Calculations on an As dangling bond (backed by one As, one Ga and one In) near the interface of Al2O3 on As-terminated In0.5Ga0.5As(001) (0.9 Å into the In0.5Ga0.5As from interface 1, the upper As-terminated (001) face of In0.5Ga0.5As against Al2O3) with HISS (remark: one site in one model; the carrier is trapped on other atoms nearby; the same calculation in HSE06 failed its lab check on Si and SiC) yield an effective U for charge state 0 of 0.59 eV. Calculations on the F_O defect in melt-quenched amorphous InGaZnO4 (quench rate: 3 K/ps) (O position, pre-defect bond distances (Å): 1.96 (Zn), 2.02 (Ga), 2.19 (In), 2.26 (In)) with DD-PBE0 (remark: a learned potential made the glass; not checked against measurements; one site in one model) yield a reaction energy E_r for occupying the vacant O site from ½F2 (charge state going from 0 to +1, electron chemical potential at the CBM, negative if downhill) of -4.45 eV and a reaction energy E_r for occupying the vacant O site from ½F2 (charge state going from +2 to +1, electron chemical potential at the CBM, negative if downhill) of -4.59 eV. With ωB97M-V//ωB97X-D3(BJ), we obtain for gaseous CH2=CF (name: 1-fluorovinyl radical) (remark: not checked against measurements; spin-contaminated) an ionisation energy (vertical) of 10.37 eV. With DFT (r2SCAN), we obtain for cleavage along the (100) plane of F2Mg [P42/mnm] (rutile structure, cleaved between atomic layers 0.49 Å apart, both surfaces F-terminated) an unrelaxed separation energy at an opening displacement of 1.05 Å of 1.391 J m⁻², an unrelaxed separation energy at an opening displacement of 1.4 Å of 1.713 J m⁻², an unrelaxed separation energy at an opening displacement of 1.9 Å of 1.978 J m⁻², an unrelaxed separation energy at an opening displacement of 2.6 Å of 2.140 J m⁻², an unrelaxed separation energy at an opening displacement of 3.6 Å of 2.209 J m⁻² and a rigid separation energy in the large-separation limit of 2.231 J m⁻². With ωB97M-V//ωB97X-D3(BJ), we obtain for the unimolecular decomposition of SnF2Cl(g) to SnF2(g) and Cl(g) (remark: not checked against measurements) a bond dissociation energy D_0 of 1.56 eV. With r2SCAN + dilute-defect thermodynamics, we obtain for a Si-on-Ni antisite defect in Ni2Si [Pnma] (4-fold Wyckoff position with site symmetry .m., lowest-energy such configuration found) (remark: not checked against measurements) an effective formation energy at 300 °C in the stoichiometric crystal of 2.47 eV, an effective defect formation energy E_f,eff from the local Arrhenius slope of concentration at 300 °C, off-stoichiometric with 0.2 at.% excess Ni of 3.34 eV and an effective defect formation energy E_f,eff from the local Arrhenius slope of concentration at 300 °C, off-stoichiometric with 0.2 at.% excess Si of -0.13 eV. Calculations on the gas-phase dissociative electron attachment e⁻ + ZrOI2 → ZrOI⁻ + I with r2SCAN-D4//ωB97X-D3(BJ) (remark: not checked against measurements; includes a large, rough spin-orbit shift) yield a minimum energy thermochemically required for the reaction at 0 K of 2.05 eV. With rev-vdW-DF2//r2SCAN+rVV10, we obtain for the reaction O-H* + acetone → O-(acetone·H)* on methylated amorphous SiO2 with 2.8 × 10¹⁴ Si-CH3/cm² and 1.4 × 10¹⁴ OH/cm² (SiOCH model) (lateral cell area: 1.45 nm²) (remark: r2SCAN+rVV10 missed its lab check on barriers; one patch of a glass that a learned potential made; the slab may have a lower form) an energy barrier with respect to the adsorbed state of 1.75 eV and a ΔE_TS (vs. separated reactants) of 0.96 eV. With a collision-limit estimate on PBE0-D3(BJ), we obtain for the gas-phase reaction La(Me-amd)3 → La(Me-amd)2 + Me-amd (Me-amd: N,N'-dimethylacetamidinato) (remark: not checked against measurements) an upper bound on log10(k∞/s⁻¹) at 200 °C of -28.7, an upper bound on log10(k∞/s⁻¹) at 300 °C of -20.3 and an upper bound on log10(k∞/s⁻¹) at 400 °C of -14.5. Calculations on gaseous Ga(NEt2) (name: (diethylamido)gallium) with CCSD(T)//ωB97X-D3(BJ) (remark: not checked against measurements) yield a first adiabatic ionization energy of 7.36 eV. Calculations on gaseous LaH2(OH) (name: dihydrido(hydroxo)lanthanum) with B2GP-PLYP-D3(BJ)//ωB97X-D3(BJ) (remark: not checked against measurements) yield an ionisation energy (vertical) of 8.48 eV, an adiabatic ionization potential with rearrangement of the cation of 6.09 eV, an EA_vert of 0.56 eV, an adiabatic EA of 0.65 eV and an anion vertical electron detachment energy (VEDE) of 0.73 eV. Calculations on the reaction 2 N (adatoms) → N2(g) (desorption of a group V dimer) at two adatoms in neighbouring hollows (bare N and bare N) on clean GaN(0001) with N adatoms (not counting the cost of moving one adatom there from the 2×2 pattern, 1.05 nm² cell) with HSE06-D3(BJ)//r2SCAN+rVV10 (remark: not checked against measurements; a spin crossing wasn't calculated; its electronic state is in doubt) yield an activation energy barrier (E_a) of 2.89 eV. Calculations on one H2O molecule in Al2O3 in non-crystalline form (lowest-energy interstitial site of one cell, centre 2.1 Å from the nearest pristine host atom, shortest contact with the host H···O 1.37 Å, static configuration) with r2SCAN+rVV10 (remark: a learned potential made the glass; for the intact gas, which may also react with the glass) yield a net AIM charge on the molecule of -0.08 e, a longest molecular bond length of 1.054 Å, a Δr_max of the host atoms of 0.29 Å and a glass strain energy of 0.75 eV. Calculations on the surface reaction CH2OH_ads → CH2_ads + OH_ads over Ir(111) with rev-vdW-DF2 (remark: further bonds break past the saddle) yield a length of the breaking C-O bond in the transition state of 2.77 Å, an imaginary frequency of the transition state (magnitude, rigid slab) of 110 cm⁻¹, a q_ads(TS), net Bader charge of -0.39 e and a ZPE difference between transition state and initial state of -0.15 eV. With HSE06 (partly with r2SCAN force constants) + Boltzmann transport (3- and 4-phonon and isotope scattering), we obtain for BN [F-43m] (relaxation time approximation (RTA), T = 300 K) a phonon MFP at 10% thermal conductivity accumulation of 78 nm, a phonon MFP at 50% thermal conductivity accumulation of 330 nm and a phonon MFP at 90% thermal conductivity accumulation of 5600 nm. Calculations on gaseous RhOCl2 (name: dichlorooxorhodium) with CCSD(T)//ωB97X-D3(BJ) (remark: not checked against measurements) yield an ionisation energy (vertical) of 10.48 eV, an adiabatic EA of 3.45 eV and an anion vertical electron detachment energy (VEDE) of 4.01 eV. Calculations on polar orthorhombic (Pca21) HfO2 with Ce on 12.5% of the cation sites, with the dopants filling adjacent cation planes in turn, normal to the polar phase's a axis (stress-free, Hf28Ce4O64 cell, single domain, axis 1 the long one and 3 along the polarization as counted from fluorite) with hybrid DFT (HSE06) (remark: not checked against measurements) yield a piezoelectric stress coefficient e33 of -1.60 C/m2, a piezoelectric stress coefficient e31 of -1.89 C/m2, a piezoelectric stress coefficient e32 of -1.62 C/m2, a piezoelectric stress coefficient e15 of -0.29 C/m2 and a piezoelectric stress coefficient e24 of 0.54 C/m2. Calculations on Cl incorporated on the As sublattice in AsGa (neutral, Cl relaxed off-center) with hybrid DFT (HSE06) (remark: rough, as an atom is too loosely held to be harmonic) yield an on-site IFC of Cl (softest axis) of 0.9 eV/Å², an intermediate principal on-site spring constant k_mid of chlorine of 4.0 eV/Å² and a largest eigenvalue of the on-site force-constant matrix of Cl of 5.9 eV/Å². Calculations on the gas-phase dissociative ionization e⁻ + In(SiMe3)Cl2 → In(SiMe3)Cl + Cl⁺ + 2 e⁻ with PBE0-D3(BJ)//ωB97X-D3(BJ) (remark: not checked against measurements) yield a minimum energy thermochemically required for the reaction at 0 K of 16.87 eV. With r2SCAN + Landauer transport, we obtain for the hcp Hf (31-43) twin boundary (remark: this method missed its lab check; may depend on the cell's size) a specific resistance of 3.35 fΩ m², a mean reflection coefficient for electrons of 63.4 % and a Landauer conductance per unit cross-sectional area of 0.1896 ×10¹⁵ S/m². Calculations on one Li atom on free-standing monolayer 1H-MoS2 with two neighbouring empty S columns with RPBE on r2SCAN+rVV10 geometries (remark: the same calculation in r2SCAN+rVV10 missed its lab check) yield an E_b at the lowest-energy site, relative to the free atom (positive = bound) of 2.54 eV, a penetration transition-state energy vs. free atom of -0.06 eV, a ΔE at the most stable site, relative to an adatom on the defect-free sheet of -1.13 eV and an energy of the penetration transition state referenced to the adatom on the pristine sheet of 1.35 eV. Calculations on the Ge–N complex (Ge_In–N_O) in cubic In2O3 (defect charge 0, C1 point symmetry) with PBEsol at r2SCAN's lattice yield a N–Ge bond length at the defect of 1.925 Å. Calculations on a 5-atom W cluster on bare TiN(100) (unreacted with the surface) with RPBE (remark: the same calculation in r2SCAN+rVV10 missed its lab check; the program warned about an electronic state) yield an energy of the heaped or upright form less the flat-lying form of -0.99 eV. With DFT (r2SCAN), we obtain for an O atom (bonded to 2 In, 1 Ga and 1 Zn; 3.44 Å from the defect) at an O vacancy holding two H (charge 0; as two H on metals; the missing O was bonded to 2 In and 2 Zn; nearest metals In at 2.2 Å, In at 2.2 Å, Zn at 2.6 Å, Zn at 3.1 Å and In at 3.7 Å) in amorphous In-Ga-Zn oxide (In:Ga:Zn = 2:1:2) (remark: such values missed their lab check; a learned potential made the glass) a ¹⁷O quadrupole coupling constant (C_Q) of 1.04 MHz and an asymmetry parameter η of the electric field gradient tensor of 0.60. Calculations on As4Mo5 [I4/m] (structure optimized with r2SCAN) with LAK yield a ballistic-limit conductance per cross-sectional area, current crossing the (001) plane of 0.594 ×10¹⁵ S/m², a ballistic-limit conductance per cross-sectional area, current crossing the (100) plane of 0.249 ×10¹⁵ S/m², a ballistic-limit conductance per cross-sectional area, current crossing the (110) plane of 0.245 ×10¹⁵ S/m², a ballistic-limit conductance per cross-sectional area, current crossing the (101) plane of 0.573 ×10¹⁵ S/m² and a ballistic-limit conductance per cross-sectional area, current crossing the (111) plane of 0.552 ×10¹⁵ S/m². With transition-state theory on optB88-vdW//r2SCAN+rVV10, we obtain for the reaction Ru(EtCp)2 → Ru(EtCp)* + EtCp* (Ru(EtCp)2 = bis(ethylcyclopentadienyl)ruthenium) at a full inhibitor layer of bis(dimethylamino)dimethylsilane (bound by SiMe2(NMe2)2 → SiC4H12N* + C2H6N*; 1.3 per nm²) on bare tungsten(110) (lateral cell area 1.48 nm², under 10 Pa of gas) (remark: not checked against measurements; from a constrained structure, not a true saddle; the inhibitors move aside, over an unknown barrier; with estimated vibrations) a log10 of the rate constant from the adsorbed state in s⁻¹ at 250 °C of -10.9. Calculations on a missing O atom at the (010) 180° domain wall of ferroelectric orthorhombic HfO2 (space group Pca2₁) (with the tetragonal pattern kept and the polar layers in register, at -1% biaxial strain across the polar axis, charge +2, defect at (0.25, 0.75, 0.25) of the non-polar parent's cell, 3-fold O site, one defect per 53 Å² of wall) with HSE06 on r2SCAN+rVV10 geometries (remark: not checked against measurements; uncorrected for its images' field, which can attract the wall) yield an absolute value of the defect energy difference between the two domains of 0.021 eV. Calculations on the reaction Co(CH3N(CH3)CH2CHN(CH3)CH3)Cl* → Co(CH3N(CH3)CH2CHN(CH3)CH3)* + Cl* on Co(0001) with harmonic transition-state theory on optB88-vdW//rev-vdW-DF2 (remark: the same calculation in rev-vdW-DF2 missed its lab check on barriers) yield a log₁₀ of the forward rate constant k_f (s⁻¹) at 200 °C of 11.4, a log₁₀ of the forward rate constant k_f (s⁻¹) at 300 °C of 11.6, a log₁₀ of the forward rate constant k_f (s⁻¹) at 400 °C of 11.8 and a log10 of the reverse reaction rate per site in s⁻¹ at unit coverages and 300 °C of 10.0. Calculations on gas-phase negative ion formation via e⁻ + HfF2(NH3) → HfF(NH3)⁻ + F with ωB97M-V//ωB97X-D3(BJ) (remark: not checked against measurements; the spin-orbit correction may lower a closed shell slightly too much; a ground state's spin is unsure) yield a minimum energy thermochemically required for the reaction at 0 K of 6.69 eV. With LAK on r2SCAN geometries, we obtain for an In atom (bonded to 6 O; 3.29 Å from the defect) at interstitial H (charge -1; as H on metal; nearest metals Zn at 1.7 Å, In at 2.0 Å, Zn at 2.7 Å, In at 2.8 Å and In at 3.2 Å) in amorphous In-Zn oxide (In:Zn = 2:1) (remark: such values missed their lab check, which had only other elements; a learned potential made the glass; usually not the lowest form at this charge) a ¹¹⁵In NMR quadrupolar coupling parameter C_Q of 111 MHz. With DFT (LDA), we obtain for wurtzite GaN with B on 4.17% of the cation sites ((0001) film at +3% biaxial strain, one quasi-random Ga46B2N48 cell, single domain) (remark: not checked against measurements) an elastic stiffness constant C11 of 319 GPa, an elastic stiffness constant C12 of 93 GPa, an elastic stiffness constant C13 of 89 GPa, an elastic stiffness constant C33 of 358 GPa and an elastic stiffness constant C44 of 102 GPa. Calculations on a shorted capacitor of tetragonal (P4mm) BaTiO3 (001) between O-ended RuO2(110) electrodes (11 cation planes thick, ending in TiO2, rutile RuO2 strained to fit the film, abrupt single-domain model, at the interface that the polarization points away from) with r2SCAN+rVV10 (remark: not checked against measurements) yield a d(outermost film cations–first electrode plane) of 1.77 Å, a buckling of the interfacial electrode plane of 0.05 Å, a QTAIM charge per unit area on the closer half of the electrode of -0.13 e/nm², a Bader atomic charge averaged over the film's outermost O atoms of -1.12 e and a signed distance from the film's outermost cation plane to its outermost oxygen atom (outward positive) of 1.00 Å.